compound; symmetry; system; method; remark; result
TiNb5Al2C4; P3m1; -; optB88-vdW; -; density of states within about 0.4 eV of the Fermi energy 0.328 states/eV per atom
ZrNbMoN3; P6_322, No. 182; -; r2SCAN meta-GGA; -; density of states within about 0.4 eV of the Fermi energy 0.303 states/eV per atom
AuCuGa2O4; P-6m2; at 16 GPa; HSE06 hybrid DFT; -; volume per atom 10.6 Å3/atom
CsRbPdF4; Pmmm; -; DFT (PBEsol); -; minimum optical phonon frequency ω_min at the Γ point (imaginary modes negative) 60.69 cm-1
CdHg2Zn2Te5; R3m, No. 160; -; r2SCAN meta-GGA; -; minimum optical phonon frequency ω_min at the Γ point (imaginary modes negative) 16.85 cm-1
Hg2MnZnS2Se2; Cm; -; optB88-vdW; not the ground state; magnetization M 0.62 μB/atom
molybdenum dinitride; P6_3/mmc, No. 194; +2.4% uniaxial strain along [11-20]; r2SCAN meta-GGA; -; "minimum optical phonon frequency ω_min at the Γ point (imaginary modes negative) 157.8 cm-1; mean κ_lat (T = 300 K) 112.1 W/(m·K); lattice thermal conductivity perpendicular to the c axis at room temperature 111.0 W/(m·K); κ_L along the c axis at room temperature 114.3 W/(m·K); average κ_L at room temperature (isotopically pure) 152.2 W/(m·K)"
Cd3ZnTe4; Pmm2; -; DFT (PBEsol); without LO-TO splitting; ω_max(Γ) 173 cm-1
Ta4Rh; I4/m, No. 87; -; SevenNet-l3i5 (machine-learned potential); doubtful: it relaxed to a cell whose proportions differ from the given one's by over 8%; minimum optical phonon frequency ω_min at the Γ point (imaginary modes negative) 77.90 cm-1
Sr2IrGaN; P4/mmm; -; DFT (PBEsol); -; minimum optical phonon frequency ω_min at the Γ point (imaginary modes negative) 23.96 cm-1
RuN2; Pnnm; at 9 GPa; HSE06 hybrid DFT; -; minimum optical phonon frequency ω_min at the Γ point (imaginary modes negative) 180.2 cm-1
ordered Mg0.8Hg0.2O; I4/m, No. 87; -; DFT (PBEsol); -; minimum optical phonon frequency ω_min at the Γ point (imaginary modes negative) 105.4 cm-1